Simulation summary

ZnBe2Se3 (R3m); r²SCAN+rVV10; mass density: 4.71 g/cm3; E_compound − E_competing phases: 39 meV/atom; cohesive energy per atom: 3.79 eV/atom
SnTc2O8 (P-3); vdW-DF3-opt2; mass density: 3.60 g/cm3; E_compound − E_competing phases: 114 meV/atom
Sn2GeOsS4 (P1); r²SCAN; mass density: 6.03 g/cm3; cohesive energy per atom: 4.17 eV/atom
WOF3 (P2_12_12_1); r²SCAN+U; mass density: 6.52 g/cm3; E_compound − E_competing phases: -19 meV/atom
KInSe2 (Pbca); r²SCAN; mass density: 3.96 g/cm3; E_compound − E_competing phases: 32 meV/atom; cohesive energy per atom: 3.16 eV/atom
niobium pentoxide (P2_1/c); r²SCAN; mass density: 5.06 g/cm3; E_compound − E_competing phases: 36 meV/atom; cohesive energy per atom: 6.70 eV/atom [lab value: Nb2O5 (phase not stated): density = 4.55 g/cm³, cohesive energy = 6.79 eV per atom]
RbNi2GaO6 (C2/m); r²SCAN+U; mass density: 4.36 g/cm3; E_compound − E_competing phases: 19 meV/atom
HgGa4P4Se (R3m); r²SCAN; mass density: 5.22 g/cm3; E_compound − E_competing phases: 29 meV/atom; cohesive energy per atom: 3.23 eV/atom